formula & system & functional & remark & O K-edge absorption threshold (taken at a cross-section of 0.25 Mb) [eV] & normalized first moment of the O K-edge XAS spectrum over 528–548 eV [eV] & position of the 1st of 4 absorption peaks at the O K edge [eV] & absorption peak position E_peak at the O K edge (peak 2 of 4) [eV] & position of the 3rd of 4 oxygen K-edge X-ray absorption peaks [eV] & O K-edge XAS peak position (4th of 4 peaks) [eV] \\
\hline
amorphous InGaZnO4 of low density (4.75 g/cm³) & O atom (neighbours Ga at 1.84 Å (which has 4 O), Ga at 1.96 Å (4 O), In at 2.08 Å (4 O)), defect-free, quenched sample 6, 1 eV broadening, energy scale calibrated to ZnO's measured peak & r²SCAN with half a core hole & such values missed their lab check; a learned potential made the glass & 532.17 & 538.91 & 534.0 & 535.9 & 537.5 & 546.9 \\